r2SCANh gives Ga₁₆Sn₇SiO₄₀ (space group Pmm2, #25) a calculated bandgap energy of 3.68 eV. r2SCAN predicts that the (101) surface of Pr2Ru3Ge5 (space group P4/mnc) has a surface energy per unit area of 1.16 J/m². r2SCAN predicts that BaSrY₂₆Zn₅S₂₃ (space group P4/mmm, #123) has a shear modulus of 51 GPa and an elastic modulus of 126 GPa. r2SCANh predicts that SrPt₃O₆ (space group Cmmm, #65) has a calculated bandgap energy of 0.78 eV. r2SCAN gives MgHg2CdGe2Si2P8 (space group P-4) an acceptor ionisation energy in the hydrogen-like model of 23.4 meV, a hydrogenic acceptor radius of 21.7 Å and a static dielectric constant for point-charge screening of 13.9. HSE06 gives TiSi₂N₄ (space group P6₃/mmc, #194) a calculated minimum direct energy gap of 2.77 eV. r2SCAN+rVV10 predicts that Hf₄AlN₂ (space group Cmcm, #63) has a calculated bandgap energy of 0.00 eV. r2SCAN gives Nb₇O₈ (space group Cmmm, #65) a density of 6.93 g/cc, an energy above the lowest-energy combination of other phases of 9 meV per atom, an E_coh of 6.85 eV/atom and a DOS at the Fermi level of 0.22 per eV per atom. HSE06 gives Ge4V4Re2O25 (space group P-1) a calculated bandgap energy of 5.12 eV. r2SCAN+rVV10 gives BiSbO₂F₂ (space group Pnma, #62) a formation energy per atom of -1.96 eV/atom. HSEsol predicts that LiCuO (space group I4/mmm, #139) has a calculated minimum direct energy gap of 2.99 eV, a density of 4.33 g/cc and an energy above the lowest-energy combination of other phases of -13 meV per atom. r2SCAN predicts that Zr2CuBi3 (space group P-4m2) has a formation energy per atom of -0.24 eV/atom. the study of adsorption in HSE06 (starting from r2SCAN's structures) gives the (11-22) surface of Hf3Mo6C8 (space group P-31m) a HSE06 adsorption energy of H of -0.38 eV, a HSE06 adsorption energy of N of -0.49 eV and a HSE06 adsorption energy of H relative to that of N of 0.11 eV. r2SCAN gives Si₁₆BC₁₄N (space group I-42m, #121) a formation energy per atom of -0.29 eV/atom. r2SCAN gives the (001) surface of WNiPt (space group P21/m) (no spin) a surface energy per unit area of 2.84 J/m². r2SCAN+rVV10 gives Sr₂MnGeO₆ (space group Fm-3m, #225) a density of 6.08 g/cc and an E_coh of 5.45 eV/atom. r2SCAN gives ordered Hg₀.₂₅Zn₀.₇₅O (space group Pmn2₁, #31) a shear modulus of 29 GPa and an elastic modulus of 81 GPa. HSE06 predicts that La16FeIr7O48 (space group P-1) has a calculated bandgap energy of 0.67 eV. r2SCAN gives Li₇SrCo₁₀Al₁₂ (space group Amm2, #38) a density of 3.88 g/cc, an energy above the lowest-energy combination of other phases of 40 meV per atom, an E_coh of 3.79 eV/atom and a DOS at the Fermi level of 0.30 per eV per atom. r2SCAN+rVV10 predicts that CsPt₂Ga (space group I-42d, #122) has a magnetic moment per atom of 0.00 Bohr magnetons per atom. r2SCAN gives chromium diboride (space group Pmmn, #59) a formation energy per atom of -0.22 eV/atom. When CrB2 (P6/mmm) is measured, the formation enthalpy is -125.4 kJ/mol, or -0.43323 eV/atom (298 K). HSE06 gives LiCaMg3N3 (space group R3m) a calculated minimum direct energy gap of 3.28 eV. r2SCAN predicts that Pt₅Si₄ (space group P2₁/m, #11) has a mean atomic volume of 15.3 A^3/atom. r2SCAN gives the (001) face of MgSe₂ (space group Pnnm, #58) a surface energy per unit area of 0.47 J/m².